DFT results

At the PET-OMat-S (machine-learned potential) level, rhombohedral ScB6As7 [R3, #146] (in the AlB6As7 lattice) shows a polycrystalline shear modulus in the Voigt-Reuss-Hill approximation of 54.86 GPa, an aggregate Young's modulus Y (VRH) of 143.1 GPa, a C11 of 184.4 GPa, a C12 of 81.07 GPa, a C13 of 84.03 GPa and a C33 of 235.3 GPa.

At the MACE-MPA-0 (machine-learned potential) level, monoclinic La2Sc4Bi2S [Cm, #8] shows a polycrystalline shear modulus in the Voigt-Reuss-Hill approximation of 17.75 GPa, an aggregate Young's modulus Y (VRH) of 47.50 GPa, a Hill-averaged Poisson ratio of 0.338, a longitudinal wave velocity of the polycrystalline aggregate of 3.423 km/s, a polycrystalline transverse sound velocity of 1.695 km/s and a Debye temperature (elastic) of 188.6 K.